Computed values

- Tl5Cd3Cl12 (space group P-62m): r2SCAN+rVV10 computed energy band gap 0.00 eV
- TeZn: GW (G0W0@r2SCAN) computed energy band gap 2.65 eV [expt.: band gap 2.25 eV (sphalerite, at Γ)]
- Cl9Cr2Rb3Sr (space group P-3m1, #164): HSE06 computed energy band gap 1.80 eV
- PuFePH (space group P4/nmm): r2SCAN computed energy band gap 0.00 eV
- Co3Cu2MnO8 (space group P4332, #212): HSE06 computed energy band gap 0.00 eV
- CaGeSi (space group C2/m): HSE06 computed energy band gap 0.00 eV
- NiO6OsSr2 (space group R-3, #148): r2SCAN+U computed energy band gap 0.00 eV
- Al4GaPd3Y2 (space group P-4m2, #115): r2SCAN computed energy band gap 0.00 eV
- F6NiV (space group P-1, #2): HSE06 computed energy band gap 3.29 eV
- Na4U3HfN8 (space group R-3m): HSE06 computed energy band gap 2.52 eV
- Co2CsSe3 (space group Cmcm, #63): HSE06 computed energy band gap 0.00 eV
- F8Sn2Th (space group C2/m, #12): r2SCAN+rVV10 computed energy band gap 4.70 eV
- Nb3Ru (space group Cmcm, #63): r2SCAN computed energy band gap 0.00 eV
- CrMnO8P2 (space group P21/m, #11): HSE06 computed energy band gap 2.99 eV
- BeCrRbS3 (space group Cmcm, #63): HSE06 computed energy band gap 2.36 eV
- cubic CdS (space group F-43m, #216): GW (G0W0@r2SCAN) computed energy band gap 2.37 eV [expt.: band gap 2.4 eV (zincblende, 300 K, direct)]
- Na3AlCr2Se6 (space group C2/m): HSE06 computed energy band gap 1.77 eV
- Al5FeNi (space group Amm2, #38): r2SCAN computed energy band gap 0.00 eV
- HgI6K2U (space group R3, #146): HSE06 computed energy band gap 1.91 eV
- BaGe(BO3)2 (space group R-3): r2SCAN computed energy band gap 4.97 eV
- Ba6FNPb2 (space group Fm-3m, #225): r2SCAN+rVV10 computed energy band gap 0.00 eV
- Ac2CrFeO6 (space group P4/mmm, #123): HSE06 computed energy band gap 3.36 eV
- Td-MoTe2: HSE06 computed energy band gap 0.00 eV [expt.: MoTe2 (2H, P63/mmc): band gap 1.0 eV]
- Cs2F4Zn (space group I4/mmm, #139): HSE06 computed energy band gap 6.94 eV